formula & case & method & remark & pre-modification mean ICOHP of the Rh-Rh back bonds that survive, at surface Rh that becomes bonded to 1 added H [eV] & avg. ICOHP (Rh–Rh back bonds, intact), after modification, surface Rh bound to 1 added H [eV] \\
\hline
bare Rh(100) following hydrogen adsorption, 0.9 × 10¹⁴ cm⁻² H added & 1.15 nm² cell & r²SCAN+rVV10 & from a provisional projection; its electronic state is in doubt & -1.33 & -1.24 \\